Calculated properties

compound  case  method  remark  Ir 4f7/2 BE (vs. E_F, one-point calibration to experiment) [eV]  XPS chemical shift of Ir 4f7/2 from the substrate component [eV]
Ir(111), with a quarter layer of O in fcc hollows (2×2)  surface Ir atom (bonded to 9 Ir, and to O of the adsorbate; 1.2 Å below the adsorbate-free surface's top heavy atom) beside intact adsorbed MoO2Cl2, coverage 0.98 per nm²  RPBE ΔSCF on r2SCAN+rVV10 geometries  its lab check passed, but had no case like this; a bond of the surface opens  60.92  0.11